{"formula": "rhombohedral Ba4 Br1 H1 N2", "sg": "R-3m", "case": "(0001) biaxial strain, ε∥ = +1.5%, ε⊥ = 0", "xc": "r2SCAN", "calculated energy gap [eV]": 1.38}